Calculated properties

Calculations on the trigonal InGa₂P₃ (112̄0) surface (P3m1) (thickness t = 3.9 Å) with PBEsol+D3 yield a VBM depth below vacuum of 5.57 eV.

Calculations on the (010) surface of Ga3AsSb2 (Imm2) (12.7 Å film) with DFT (PBE) yield a VBM depth below vacuum of 4.56 eV.

Calculations on a neutral Ga vacancy (site 2 of 4) in trigonal ScGa₂N₃ (P3m1) (supercell size: 48 atoms, reference: pure elements) with DFT (r2SCAN) (remark: doubtful) yield a ΔEf of 6.83 eV.

Calculations on rhombohedral GaAlP₂ (R3m) with PW91 (remark: doubtful: it includes the strain energy of another functional's geometry) yield a formation energy of -0.55 eV per atom.

With DFT (r2SCAN), we obtain for monoclinic C₃Si₃N₈ (Pm) a mean bond length at the C site for 4-fold coordination of 1.557 angstrom.

Calculations on the fluorite-type NiSi₂ (111) surface (thickness t = 12.6 Å) with AM05 (remark: doubtful: it includes the strain energy of another functional's geometry) yield a γ_surf of 1.18 J m-2.

With DFT (PBEsol), we obtain for a neutral Ni vacancy in trigonal CoNiAl (P3m1) (supercell size: 27 atoms, reference: pure elements) a ΔEf of 1.93 eV.

With r2SCAN+D3(BJ), we obtain for an atomically thin sheet of rhombohedral Bi₂Se₃ (R3̄m) (3-layer slab) a mean nearest-neighbour distance of 2.896 angstrom, a vertical height h between the lowest and highest atoms of 26.57 angstrom and an average spacing between neighboring layers of 9.790 angstrom.